{"formula": "tetragonal NaSr2LaMg4Be4Al8N16 (210)", "sg": "I-4, tetragonal", "xc": "DFT (r2SCAN)", "ionization potential [eV]": 3.58}
{"formula": "scheelite-type LuVO4", "sg": "I41/a", "case": "N on O's site", "xc": "r2SCAN, against HSE06's band edges", "defect's classical barrier to capture [eV]": 0.39, "peak energy of the acceptor's emission [eV]": 1.19}